Co3Mo2Al in P4/mmm, on the lattice of Ti3Mo2Al | r2SCAN | elastic constant C13: 37.28 GPa | elastic constant C33: 118.2 GPa | elastic constant C44: 61.75 GPa | largest spin moment on one atom: 1.941 μB | Poisson's ratio (Hill average): 0.166 | longitudinal speed of sound in a polycrystal: 4.282 km/s
PbBF5 in Pmn21 | AM05 (remark: doubtful: it includes the strain energy of another functional's geometry) | formation energy: -2.58 eV per atom
Cr2Ru in Fd-3m, at 4.5 GPa | SCAN | density of states within about 0.2 eV of the Fermi level: 0.715 states/eV per atom
Mg2Hg2ZnTe5 (magnesium mercury zinc telluride) in R3m, 12% unlike-species pairs, R3m ordering | r2SCAN | formation energy: -0.59 eV per atom
MgHgTe2 in C2/c | MACE-MPA-0+D3(BJ) (machine-learned potential) | formation energy: -0.41 eV per atom
W2InC (tungsten indium carbide) in P63/mmc | r2SCAN | calculated band gap: 0.00 eV
CdHgZn2S4 (cadmium mercury zinc sulfide) in Aem2 | HSE06 | energy relative to the I-4 order: 3.621 meV/atom
MnRuRhGe in F-43m, -3% biaxial strain in the (001) plane, other dimensions held | PBEsol | mean distance to the nearest neighbour: 2.530 Å | shortest distance from Ru to its first shell of neighbours: 2.530 Å | longest distance from Ru to its first shell of neighbours: 2.530 Å
Y3La3P2As4 in C2, under uniaxial strain of +1.5% in the [010] direction | r2SCAN | density of states within about 0.4 eV of the Fermi level: 0.085 states/eV per atom | energy relative to the unstrained cell: 2.062 meV/atom | uniaxial stress, positive in tension: 1.670 GPa
NiPtAg4Cu10 intermetallic in Pm, under uniaxial strain of -3% in the [001] direction | EAM (force field) | energy relative to the unstrained cell: 6.025 meV/atom | uniaxial stress, positive in tension: -4.669 GPa
ScTlTe2O8 in P-3m1 | HSE06 | calculated smallest direct gap: 4.506 eV
Rb3NaAg2Bi2 intermetallic in Pm | optB88-vdW | mean electron effective mass: 0.15 electron masses
Zr3Ga5 intermetallic in Pmmm, at the lattice parameters of Ti3Ga5 | PBEsol | density of states within about 0.2 eV of the Fermi level: 0.384 states/eV per atom
GaAl3N3P in Cm | PET-MAD-S 1.6 (machine-learned potential) | volume: 12.7 Å³ per atom
InNbS3 (indium niobium sulfide) in P21/m, at the lattice parameters of AuNbS3 | rev-vdW-DF2 | calculated band gap: 0.00 eV
Pd5Zn4Al intermetallic in P4/mmm | PBEsol | density of states within about 0.2 eV of the Fermi level: 0.305 states/eV per atom | elastic constant C11: 165.6 GPa | elastic constant C12: 189.5 GPa | elastic constant C13: 144.7 GPa | elastic constant C33: 219.2 GPa | elastic constant C44: 81.60 GPa